First-principles data

cubic GaCuAgTi [F-43m] by DFT-PBEsol → cell volume per atom 14.6 Å³/atom
FeAuZn [P4/nmm] by DFT-r2SCAN → cell volume per atom 14.4 Å³/atom